Simulation summary

PBE+D3(BJ) gives Mo2Sn2S7Se (space group Pm) a density of states within about 0.4 eV of the Fermi energy of 0.354 states/eV per atom.
DFT-r2SCAN predicts that a neutral Cu vacancy (8-fold site) in NiCu3Al4 (space group Pmmm) (32-atom cell) has a density of states within about 0.4 eV of the Fermi energy of 0.194 states/eV per atom.